First-principles data

DFT (LDA) predicts that Be3Cu (C2/m) (-1% isotropic strain within the (010) plane) has a lattice constant a of 7.774 angstrom, a lattice constant b of 2.694 angstrom, a lattice constant c of 7.037 angstrom, a density of 4.514 g cm⁻³, a mean NN distance of 2.187 angstrom and a minimum first-shell distance around Cu of 2.230 angstrom. DFT-PBE gives InAl2BP4 (P3m1) an atomic volume of 19.9 Å³ per atom. SevenNet-l3i5 (machine-learned potential) gives Hf2N (P42/mnm) a frequency of the lowest Γ-point optical mode (negative values denote imaginary frequencies) of 34.90 cm-1. SevenNet-l3i5+D3(BJ) (machine-learned potential) predicts that trigonal Te (+3% axial strain along [1-100] at fixed cross-section) has a frequency of the lowest Γ-point optical mode (negative values denote imaginary frequencies) of 57.55 cm-1. DFT-HSE06 gives LaAgOS (P4/nmm) a calculated min. direct gap of 2.173 eV. MACE-MPA-0 (machine-learned potential) predicts that WNb5 (P2/m) has a frequency of the lowest Γ-point optical mode (negative values denote imaginary frequencies) of 88.56 cm-1. PET-OMAD-S+D3(BJ) (machine-learned potential) predicts that Mo4S7Se (Pm) (uniaxially strained by +2.25% along [010]) has an energy difference ΔE with respect to the unstrained lattice of 5.341 meV/atom and a σ (uniaxial, tension positive) of 4.594 GPa. SevenNet-0 (machine-learned potential) predicts that Sn2PbSi5 (Pm) (+3.6% isotropic strain within the (001) plane) has an energy difference ΔE with respect to the unstrained lattice of 12.56 meV/atom and an average in-plane stress (σ_xx + σ_yy)/2 (tensile > 0) of 1.905 GPa. DFT-PBEsol predicts that Pb2SeTe (R-3m) has a density of 8.391 g cm⁻³, a mean NN distance of 3.099 angstrom, a lattice constant a of 4.430 angstrom, a lattice constant c of 21.69 angstrom and a ⟨d_NN⟩ (Pb site, 6-fold coordination) of 3.134 angstrom. DFT-r2SCAN predicts that Mg3GaAlO6 (R3m) (+1.5% uniaxial strain along [0001]) has an energy difference ΔE with respect to the unstrained lattice of 1.718 meV/atom and a σ (uniaxial, tension positive) of 3.409 GPa. MACE-MPA-0 (machine-learned potential) predicts that Fe2GeO (Cmmm) (remark: doubtful: it relaxed to a cell whose proportions differ from the given one's by over 8%) has an atomic volume of 15.8 Å³ per atom. PET-MAD-S 1.6+D3(BJ) (machine-learned potential) predicts that t-LaNbO4 (+1.5% isotropic strain within the (001) plane) has an energy difference ΔE with respect to the unstrained lattice of 4.496 meV/atom and an average in-plane stress (σ_xx + σ_yy)/2 (tensile > 0) of 3.401 GPa. WC predicts that TaWCu6 (P-6m2) (remark: doubtful: it includes the strain energy of another functional's geometry) has a ΔE_f of 0.29 eV atom⁻¹. GFN1-xTB (tight binding) predicts that CSi7 (R3) (-0.8% biaxial strain in the (0001) plane) has an atomic volume of 17.2 Å³ per atom. revPBE predicts that PdNi6 (Immm) (+1.6% isotropic strain within the (010) plane) has a magnetic moment of 0.62 Bohr magnetons per atom. SevenNet-0 (machine-learned potential) predicts that Cd3Pb5O8 (Imm2) (remark: doubtful: it relaxed to a cell whose proportions differ from the given one's by over 8%) has an atomic volume of 22.6 Å³ per atom.